Calculated properties

Σ19 (331)[1-10] symmetric tilt grain boundary in fcc Cu
functional: r2SCAN meta-GGA
shortest Cu–Cu interatomic distance: 2.39 Å